Crystal; Space group; System; Method; Result
(010)-oriented Ta3Nb2C5 surface; Immm; 4.4 Å thin film; PBEsol; density of states within about 0.2 eV of the Fermi level 0.355 states/eV per atom
InSn3; P-6m2; -; PBEsol; "density of states within about 0.2 eV of the Fermi level 0.488 states/eV per atom; mean Fermi velocity 10.60 10⁵ m/s"
Ta2W3Mo2; R-3m; (0001) surface, 12.9 Å film; HSE06; density of states within about 0.2 eV of the Fermi level 0.602 states/eV per atom
(110)-oriented PtNi4 surface; I4/m; 4.0 Å thin film; LDA; "density of states within about 0.2 eV of the Fermi level 2.156 states/eV per atom; spin polarisation near the Fermi level -64.17 %; largest spin moment on one atom 0.742 μB"
Sb3Te2; R-3m; (10-11) surface, 10.9 Å film; r2SCAN; density of states within about 0.2 eV of the Fermi level 0.276 states/eV per atom
(10-10)-oriented Sc4Au3Sn surface; R-3m; 5.6 Å thin film; r2SCAN; density of states within about 0.2 eV of the Fermi level 0.588 states/eV per atom
(001)-oriented MgRh4Ge6 surface; I-42m; 9.0 Å thin film; HSE06; density of states within about 0.2 eV of the Fermi level 0.337 states/eV per atom
(110)-oriented MgSc2In surface; Pmmm; 5.2 Å thin film; r2SCAN; density of states within about 0.2 eV of the Fermi level 1.465 states/eV per atom